Calculated properties

Formula; Space group; Functional; Result
Al2 As1 In2 Sb3; #42; HSE06 hybrid DFT; theoretical minimum direct band gap 1.044 eV
Al1 Ga1 Mn2; #123; PBEsol+SOC; theoretical bandgap energy 0.00 eV